Simulation summary

Mn2B (I4/mcm), (101) surface, 6.4 Å film by BLYP (remark: doubtful) => density of states within about 0.2 eV of the Fermi level 1.323 states/eV per atom
FeSb2, (010) film, thickness ≈ 13 Å by DFT-PBE => density of states within about 0.2 eV of the Fermi level 0.824 states/eV per atom, spin polarisation near the Fermi level -28.22 %, largest spin moment on one atom 1.979 μB